With r²SCAN, we obtain for Zn2KSb2 (I4/mmm) a ΔEf of -0.33 eV atom⁻¹.

With AMSET without the carriers' screening of phonons (r2SCAN's bands fitted to HSE06's, with spin-orbit coupling), we obtain for Co3Sn3Ge3IrTe6 (R-3) (temperature: 300, bands: hse06, carriers: electrons, doping: 19) a Seebeck coefficient calculated with AMSET at 300 K and an electron concentration of 10¹⁹ cm⁻³ of -370 uV/K, a (S²σ)_max (n-type, T = 300 K, AMSET) of 31.0 μW/(cm K²), an AMSET-calculated best-axis power factor (PF) at 300 K, maximized over electron concentration of 34.6 μW/(cm K²), a ratio of the maximum n-type power factor along the best axis to the worst-axis power factor at the same carrier concentration (AMSET, 300 K) of 1.2 and a peak n-type ZT at 300 K with an assumed lattice thermal conductivity of 0.56.

With r²SCAN, we obtain for SrBi3 (C2/m) a ΔEf of -0.49 eV atom⁻¹.

With HSEsol, we obtain for SnYKS4 (P2_1) an εs of 10.7.

Calculations on Mn5Li2O10 (P-1) with r2SCAN+U with the gap of HSE06, with independent particles yield an optical constant k of the film at 365 nm of 0.52 and a real part of the film's complex refractive index at 365 nm of 2.50.

With PBEsol, we obtain for inverse perovskite InTi3N a shear modulus of 33 GPa and an elastic modulus (E) of 93 GPa.

Calculations on ZrGe2O6 (P4_2/mnm) with r²SCAN yield a compression modulus of 232 GPa.

With HSE06, we obtain for Ti2PoO6 (Pbcn) a net magnetic moment μ of 0.00 μB/atom.

With r²SCAN, we obtain for CsGe2I5 (C2/m) a high-frequency relative permittivity of 7.78.

With r2SCAN+rVV10, we obtain for Ag3Rb6O2 (P321) a ΔEf of -0.50 eV atom⁻¹.

Calculations on CaCoO3 (Pnma) with r²SCAN yield a cell volume per atom of 10.0 Å³/atom.

With r2SCAN, for the best-conducting or the mean polarisation, we obtain for Ti3N2 (Pnma) (remark: above a zero of ε1 at 1.07 eV that is too damped to count) a lowest plasmon energy ħω_p (highest-conductivity or averaged polarization) of 14.42 eV.

Calculations on In4S3 (P2/m) with HSE06 yield a computed band gap Eg of 1.30 eV.

Calculations on Nb3Ta3Ce2S12 (R32) (temperature: 300, mass of: Nb, mass: 50.9) with Boltzmann equation in r2SCAN, with Nb's mass set to 50.9 (remark: without scattering by spins) yield a Tr(κph)/3 at T = 300 K from the phonon Boltzmann equation at the r2SCAN level, with one atomic species assigned a different mass of 10.55 W m-1 K-1, a phonon thermal conductivity κph in the highest-κ direction at 300 K, from the Boltzmann equation with r2SCAN and a modified mass for one element of 14.02 W m-1 K-1, a smallest principal component of the lattice thermal conductivity tensor at 300 K from the Boltzmann transport equation with r²SCAN and a modified mass for one element of 3.61 W m-1 K-1, a lattice thermal conductivity anisotropy κ_max/κ_min at 300 K with one element's mass changed (BTE, r2SCAN) of 3.88, a mean phonon thermal conductivity of the isotopically pure crystal at 300 K from the Boltzmann transport equation in r2SCAN, with the mass of one element altered of 10.76 W m-1 K-1 and a lattice thermal conductivity along the a axis at 300 K from the Boltzmann transport equation in r2SCAN with the atomic mass of one element changed of 14.02 W m-1 K-1.

With r²SCAN, we obtain for MAX-phase GaTi2C a ΔEf of -0.85 eV atom⁻¹.

Calculations on SnScS3 (R-3) with r²SCAN yield a ΔEf of -1.27 eV atom⁻¹.

Calculations on the (110) surface of Ag3Pb2Si3P6 (I-43m) with r2SCAN+rVV10 yield a surface energy per unit area of 1.18 J/m^2.

With perturbation theory (r2SCAN), we obtain for Ir2PtCs2Te6 (P-31m) (temperature: 300, bands: hse06, carriers: holes, doping: 19) an electronic dielectric constant supplied to AMSET of 10.8.

Calculations on AgCuSiTe3 (Cc) (temperature: 600, bands: hse06, carriers: electrons, doping: 19) with strained cells' levels (r2SCAN, without spin-orbit coupling) yield an electron deformation potential of 3.4 eV.

With the bands' velocities (r2SCAN, with PBEsol's spin-orbit correction), we obtain for Bi4Hf3CsSb (P3m1) a r2SCAN plasma energy including any spin-orbit correction of 3.38 eV.

With r2SCAN+U, with independent particles, we obtain for LiCuO2 (C2/m) (gap: own, wavelength: 365, period: 100, width: 30, height: 150) a real part of the film's complex refractive index at 365 nm of 2.11 and an optical constant k of the film at 365 nm of 1.85.

With r2SCAN+rVV10, we obtain for a (110) slab of Bi2OI4 (P-1) a surface energy per unit area of 0.18 J/m^2.

With r²SCAN, we obtain for AgAl2Si2As5 (P21) a ΔEf of -0.26 eV atom⁻¹.

Calculations on a (20-1) slab of SiTe2O8 (C2) with r²SCAN (remark: may be polar) yield a surface energy per unit area of 1.29 J/m^2.

With PBEsol, we obtain for GaZn5 (P-62m) a shear modulus of 6 GPa and an elastic modulus (E) of 17 GPa.

With HSE06, we obtain for HfCu3NaSe4 (P-43m) a ΔEf of -0.86 eV atom⁻¹.

Calculations on Ta3HfSr2O7 (I4mm) with r²SCAN yield a net magnetic moment μ of 0.00 μB/atom.

Calculations on Bi2Ca3Te6 (R-3m) with phonons at Γ and the response to a field (r2SCAN+rVV10) yield a static dielectric constant εs (AMSET input) of 28.0 and an effective polar phonon frequency in energy units of 17 meV.

With PBEsol, we obtain for K2Li2Cu3Ge2C6 (P-3m1) a compression modulus of 70 GPa.

With r2SCAN, for the best-conducting or the mean polarisation, we obtain for Ti5MgN6 (C2/m) (remark: above a zero of ε1 at 2.30 eV that is too damped to count) a lowest plasmon energy ħω_p (highest-conductivity or averaged polarization) of 11.93 eV.

With r2SCAN, quasi-harmonic to first order, we obtain for protactinium dicarbide (I4/mmm) a direction-averaged linear expansion coefficient αL(300 K) computed with the r2SCAN functional of 7.5 10⁻⁶/K, a linear thermal expansivity α averaged from 300 K to 1000 K using the r2SCAN meta-GGA of 8.5 10⁻⁶/K, a r2SCAN-calculated mean Grüneisen constant at 300 K of 1.67 and a thermal pressure coefficient αK_T at 300 K calculated with r²SCAN of 4.02 MPa/K.

With r2SCAN+rVV10, we obtain for Sc3SiSe2 (Immm) a ΔEf of -1.56 eV atom⁻¹.